First-principles data

TlVO$_3$ (space group P2$_1$/m, No. 11)
functional: r2SCAN
magnetic moment: 0.00 μB per atom

LiMnScWO$_6$ (space group R3, No. 146)
functional: HSE06
computed E$_g$ (direct): 3.49 eV
calculated density: 5.79 g/cc
decomposition energy ΔE$_d$ (compound minus competing phases): 48 meV/atom

Ba3RuO5 (space group P4/mmm)
functional: r2SCAN
remark: the magnetic order is undecided
largest site-resolved magnetic moment: 1.11 μ_B
net magnetization: 0.16 T
magnitude of the spin polarisation of the Fermi-level density of states: 90 %
energetic preference for ferromagnetism over the lowest-lying alternative ordering: 0.0 meV per magnetic atom

TiHg (space group P4/nmm, No. 129)
functional: r2SCAN
magnetic moment: 0.00 μB per atom